When the (001) surface plane of K2PdF4 (space group No. 139) (12.8 Å thin film) is calculated with DFT (PBEsol), the average nearest-neighbor distance is 2.258 Å, the distance between the top and bottom atomic planes of the slab is 10.53 Å and the minimum atomic pair distance r_min is 2.053 Å. When the (001) surface of WGeSi (space group C2/m) (6.0 Å film) is calculated with DFT (PBEsol), the average nearest-neighbor distance is 2.594 Å, the distance between the top and bottom atomic planes of the slab is 4.885 Å and the minimum atomic pair distance r_min is 2.578 Å. When a sheet of HfTe2 (space group No. 164) (5-layer-thick film) is calculated with PBE+D3(BJ), the average nearest-neighbor distance is 2.871 Å, the vertical height h between the lowest and highest atoms is 29.96 Å and the mean layer spacing is 6.588 Å. When the (110) surface plane of MgCdSe2 (space group No. 122) (8.5 Å thin film) is calculated with DFT (PBEsol), the average nearest-neighbor distance is 2.545 Å, the distance between the top and bottom atomic planes of the slab is 6.851 Å and the minimum atomic pair distance r_min is 2.511 Å. We ran DFT-LDA on the (010) surface plane of Ti3Cu2Al (space group No. 59) (16.7 Å thin film) and found that its average nearest-neighbor distance is 2.550 Å, its distance between the top and bottom atomic planes of the slab is 15.39 Å and its minimum atomic pair distance r_min is 2.429 Å. We ran r²SCAN+D3(BJ) on a sheet of In3Se2S (space group No. 8) (2-layer-thick film) and found that its average nearest-neighbor distance is 2.594 Å, its vertical height h between the lowest and highest atoms is 13.77 Å and its mean layer spacing is 8.372 Å. When the (11-20) surface of In4AlP3As2 (space group R3m) (8.4 Å film) is calculated with DFT (PBE), the average nearest-neighbor distance is 2.518 Å, the distance between the top and bottom atomic planes of the slab is 7.240 Å and the minimum atomic pair distance r_min is 2.335 Å. We ran PBE+D3(BJ) on a sheet of CdI2-type HfS2 (3-layer-thick film) and found that its average nearest-neighbor distance is 2.543 Å, its vertical height h between the lowest and highest atoms is 14.46 Å and its mean layer spacing is 5.772 Å. We ran DFT (PBE) on the (010) surface plane of GeCSi6 (space group No. 8) (7.4 Å thin film) and found that its average nearest-neighbor distance is 2.117 Å, its distance between the top and bottom atomic planes of the slab is 6.656 Å and its minimum atomic pair distance r_min is 1.810 Å. We ran PBE+D3(BJ) on a sheet of 3R-TaS2 (space group No. 160) (3-layer-thick film) and found that its average nearest-neighbor distance is 2.470 Å, its vertical height h between the lowest and highest atoms is 15.09 Å and its mean layer spacing is 5.972 Å. We ran DFT (PBEsol) on the (100) surface plane of orthorhombic ZnGeN2 (8.2 Å thin film) and found that its average nearest-neighbor distance is 1.845 Å, its distance between the top and bottom atomic planes of the slab is 6.627 Å and its minimum atomic pair distance r_min is 1.774 Å. We ran r2SCAN meta-GGA on the (110) surface plane of Hf2ZrCN2 (space group No. 107) (4.5 Å thin film) and found that its average nearest-neighbor distance is 2.199 Å, its distance between the top and bottom atomic planes of the slab is 2.411 Å and its minimum atomic pair distance r_min is 2.108 Å. When the (010) surface plane of Co4Pd (space group No. 71) (3.5 Å thin film) is calculated with DFT (PBE), the average nearest-neighbor distance is 2.394 Å, the distance between the top and bottom atomic planes of the slab is 2.402 Å and the minimum atomic pair distance r_min is 2.352 Å. We ran DFT-LDA on the (010) surface plane of Cd2ZnSeTe2 (space group No. 44) (6.5 Å thin film) and found that its average nearest-neighbor distance is 2.588 Å, its distance between the top and bottom atomic planes of the slab is 4.911 Å and its minimum atomic pair distance r_min is 2.440 Å. We ran DFT (PBEsol) on the (001) surface plane of rock-salt GaN (space group No. 225) (12.7 Å thin film) and found that its average nearest-neighbor distance is 2.095 Å, its distance between the top and bottom atomic planes of the slab is 10.57 Å and its minimum atomic pair distance r_min is 2.065 Å. When the (110) surface of TiNbRu2 (space group P4/mmm) (6.6 Å film) is calculated with DFT (PBE), the average nearest-neighbor distance is 2.652 Å, the distance between the top and bottom atomic planes of the slab is 4.568 Å and the minimum atomic pair distance r_min is 2.593 Å. When the (110) surface of GaNbO4 (space group C2/m) (10.8 Å film) is calculated with DFT (PBEsol), the average nearest-neighbor distance is 1.866 Å, the distance between the top and bottom atomic planes of the slab is 9.839 Å and the minimum atomic pair distance r_min is 1.800 Å. When a sheet of Hf4ZrSe10 (space group No. 12) (1L nanosheet) is calculated with r²SCAN+D3(BJ), the average nearest-neighbor distance is 2.667 Å, the vertical height h between the lowest and highest atoms is 3.119 Å, the unit-cell edge length a is 6.511 Å and the b is 18.80 Å. We ran DFT (PBEsol) on the (11-20) surface plane of HgZn4Se3Te2 (space group No. 160) (4.2 Å thin film) and found that its average nearest-neighbor distance is 2.447 Å, its distance between the top and bottom atomic planes of the slab is 3.138 Å and its minimum atomic pair distance r_min is 2.363 Å. When a sheet of ZrSnS2Se2 (space group No. 6) (2-layer-thick film) is calculated with r²SCAN+D3(BJ), the average nearest-neighbor distance is 2.595 Å, the vertical height h between the lowest and highest atoms is 9.313 Å and the mean layer spacing is 6.118 Å. When the (100) surface plane of NiPdSi2 (space group No. 31) (8.5 Å thin film) is calculated with DFT (PBEsol), the average nearest-neighbor distance is 2.295 Å, the distance between the top and bottom atomic planes of the slab is 6.694 Å and the minimum atomic pair distance r_min is 2.211 Å. When the (100) surface plane of ZrO2 (space group No. 137) (9.0 Å thin film) is calculated with DFT (PBEsol), the average nearest-neighbor distance is 2.052 Å, the distance between the top and bottom atomic planes of the slab is 7.298 Å and the minimum atomic pair distance r_min is 2.010 Å. When the (10-10) surface plane of LaNiZn (space group No. 189) (6.2 Å thin film) is calculated with DFT (PBEsol), the average nearest-neighbor distance is 2.637 Å, the distance between the top and bottom atomic planes of the slab is 4.857 Å and the minimum atomic pair distance r_min is 2.500 Å. When the (11-20) surface plane of LuScNi2Sb2 (space group No. 160) (6.5 Å thin film) is calculated with DFT (PBEsol), the average nearest-neighbor distance is 2.559 Å, the distance between the top and bottom atomic planes of the slab is 4.604 Å and the minimum atomic pair distance r_min is 2.461 Å. We ran DFT (PBEsol) on the (11-20) surface plane of layered LiMoO2 (space group No. 166) (4.1 Å thin film) and found that its average nearest-neighbor distance is 2.002 Å, its distance between the top and bottom atomic planes of the slab is 2.828 Å and its minimum atomic pair distance r_min is 1.977 Å. When the (001) surface plane of Li2MnCoAs2 (space group No. 115) (12.5 Å thin film) is calculated with DFT (PBE) (remark: doubtful), the average nearest-neighbor distance is 2.500 Å, the distance between the top and bottom atomic planes of the slab is 10.18 Å and the minimum atomic pair distance r_min is 2.389 Å. We ran DFT (PBE) on the (11-20) surface plane of WC-type MoP (4.9 Å thin film) and found that its average nearest-neighbor distance is 2.411 Å, its distance between the top and bottom atomic planes of the slab is 3.728 Å and its minimum atomic pair distance r_min is 2.352 Å. We ran r2SCAN meta-GGA on the (0001) surface plane of hexagonal LaCl3 (space group No. 176) (4.4 Å thin film) and found that its average nearest-neighbor distance is 2.804 Å, its distance between the top and bottom atomic planes of the slab is 3.069 Å and its minimum atomic pair distance r_min is 2.804 Å. We ran DFT-LDA on the (010) surface plane of Ge2Sb2Se5 (space group No. 8) (8.4 Å thin film) and found that its average nearest-neighbor distance is 2.597 Å, its distance between the top and bottom atomic planes of the slab is 5.691 Å and its minimum atomic pair distance r_min is 2.506 Å. When the (001) surface of MnP-type NiSi (space group Pnma) (14.1 Å film) is calculated with DFT (PBE), the average nearest-neighbor distance is 2.286 Å, the distance between the top and bottom atomic planes of the slab is 12.73 Å and the minimum atomic pair distance r_min is 2.260 Å. When the (10-10) surface of wurtzite CdTe (space group P63mc) (15.9 Å film) is calculated with DFT (PBEsol), the average nearest-neighbor distance is 2.782 Å, the distance between the top and bottom atomic planes of the slab is 13.78 Å and the minimum atomic pair distance r_min is 2.706 Å. We ran DFT (PBEsol) on the (110) surface plane of Pb2SSe (space group No. 99) (15.3 Å thin film) and found that its average nearest-neighbor distance is 2.833 Å, its distance between the top and bottom atomic planes of the slab is 11.98 Å and its minimum atomic pair distance r_min is 2.764 Å.